First-principles data

We ran ωB97X-D3(BJ) on the gas-phase formation of Ti(PH2)F3 and HF from TiF4 and PH3 by protonolysis and found that its Ti–P internuclear separation for the new bond in the first-listed product is 2.41 Å, its MBO(Ti–P) for the new bond in the first product is 1.09, its first product's Hirshfeld charge on titanium is 0.67 e, its length of the newly formed H–F bond in the second product is 0.93 Å and its H-F Mayer BO (bond formed, product 2) is 0.97.